Computed values

H-passivated Si(100)-2×1 surface made up of H–Si–Si–H dimers, band of the bend of SiH bonded to three Si (2 modes per cell) at the reacting site before the step Si-H* + AlMe3 → Si-AlMe2* + CH4, 1.2 nm² cell
functional: rev-vdW-DF2
intensity-weighted ⟨ν̃_harm⟩: 592 cm-1